r2SCAN predicts that a Rh₂Si(010) slab in No. 62 (t_film = 7.8 Å) has a near-Fermi-level density of states (DOS, window half-width ≈ 0.2 eV) of 0.798 states/eV per atom.

LDA predicts that substitutional As on the Sb site (next to 2 Mo, 3 Sb and 1 V) in MoVSb₄ in No. 8 (site fraction 1/24) has a near-Fermi-level density of states (DOS, window half-width ≈ 0.4 eV) of 0.543 states/eV per atom.

PBEsol gives S substituting for As in Cs2In2As2O in C2/m (1 in 8) (remark: doubtful: the k-mesh, or the interpolation on it, may be too coarse) a substitution energy E_sub of -0.6 eV.

SevenNet-l3i5 (machine-learned potential) gives an ordered GaP₀.₇₅Sb₀.₂₅(010) slab in No. 8 (t_film = 4.0 Å) a γ_surf of 0.5 J m⁻².

r²SCAN+SOC predicts that Sr4Sn2Bi5 in P2/m has a near-Fermi-level density of states (DOS, window half-width ≈ 0.4 eV) of 0.442 states/eV per atom.

PBEsol predicts that AlGa₃Ca in No. 107 has a near-Fermi-level density of states (DOS, window half-width ≈ 0.4 eV) of 0.241 states/eV per atom.

SCAN+rVV10 predicts that AgNCO in R-3 (remark: doubtful: it includes the strain energy of another functional's geometry) has a ΔEf of 0.4 eV atom⁻¹.

vdW-DF3-opt1 predicts that a ZrY₂P₃(100) slab in No. 139 (t_film = 7.7 Å) has a near-Fermi-level density of states (DOS, window half-width ≈ 0.2 eV) of 0.361 states/eV per atom.

HSE06 predicts that a neutral Ru antisite on the Zr site in Ru₂ZrSc in No. 225 (32-atom supercell, elemental reference states) (remark: doubtful: it includes the strain energy of another functional's geometry) has a defect formation energy of 3.0 eV.

r2SCAN gives Rh₇Si in No. 25 a lattice constant a of 4.334 Å, a lattice constant b of 5.395 Å, a c-axis lattice parameter of 4.645 Å, a crystal density of 11.44 g cm⁻³, an average nearest-neighbor distance ⟨dNN⟩ of 2.658 Å and an average distance from Si to its 12 nearest neighbors of 2.674 Å.

r2SCAN predicts that neutral H in an interstitial position in Ni₄MnCa₂As₃ in No. 115 (supercell of 30 atoms) (remark: not the ground state) has a largest displacement of a host atom of 0.113 Å.

HSE12 gives La₂CaO₂ in No. 139 a near-Fermi-level density of states (DOS, window half-width ≈ 0.2 eV) of 0.512 states/eV per atom.

vdW-DF-cx gives a SnHgK₂Se₄(001) slab in No. 121 (t_film = 10.4 Å) an ionization potential (IP) of 5.4 eV.

r2SCAN gives a slab cut parallel to the (100) plane of Au₃Mn (~8 Å thick) (remark: doubtful) a near-Fermi-level density of states (DOS, window half-width ≈ 0.2 eV) of 0.411 states/eV per atom.

PBEsol predicts that a Co₃Ta(100) slab in No. 139 (t_film = 7.2 Å) has a near-Fermi-level density of states (DOS, window half-width ≈ 0.2 eV) of 1.298 states/eV per atom, a spin polarization near the Fermi level of -47.18 % and a maximum spin magnetic moment on a single atom of 1.549 μB.

PBEsol predicts that substitutional O on the C site in V₃C in No. 63 (site fraction 1/6) has a substitution energy E_sub of -1.6 eV.

r2SCAN predicts that VTi₂O₅ in No. 15 has a lattice constant a of 10.11 Å, a lattice constant b of 5.040 Å and a c-axis lattice parameter of 7.097 Å.

PET-OMat-S (machine-learned potential) predicts that Sn3C2Si7 in Cm has a Hill shear modulus of 29.03 GPa, a VRH Young's modulus of 73.45 GPa, an ω_max(Γ) of the simulation cell of 757.3 cm^-1, a Poisson's ratio νH in the Hill approximation of 0.265, a longitudinal wave speed cL in a polycrystal of 4.627 km/s and a transverse wave speed cT in a polycrystalline solid of 2.617 km/s.

r2SCAN predicts that Mn substituting for Sn in Sr2SnO4 in P42/ncm (1 in 4) (remark: doubtful) has a substitution energy E_sub of -0.7 eV.

TM gives a L10 NiCo(110) slab in No. 123 (t_film = 5.1 Å) an E_vac − EF of 4.8 eV.

HSE06+D3(BJ) predicts that substitutional Zr on the Sb site (3-fold site) in stibnite Sb₂S₃ (site fraction 1/16) (remark: doubtful: it includes the strain energy of another functional's geometry) has a substitution energy E_sub of -3.1 eV.

HISS predicts that a TlRuTeO₆(112̄0) slab in No. 149 (t_film = 5.3 Å) (remark: doubtful: it includes the strain energy of another functional's geometry) has a γ_surf of 0.9 J m⁻².

PBEsol predicts that a Zn₂CuRh₃(010) slab in No. 65 (t_film = 12.6 Å) has a near-Fermi-level density of states (DOS, window half-width ≈ 0.2 eV) of 1.332 states/eV per atom.

SevenNet-l3i5 (machine-learned potential) gives a neutral S antisite on the Ge site (site 4 of 8) in ordered GeS₀.₁₂₅Se₀.₃₇₅Te₀.₅ in No. 6 (32-atom supercell, elemental reference states) (remark: doubtful: it includes the strain energy of another functional's geometry) a defect formation energy of 1.1 eV.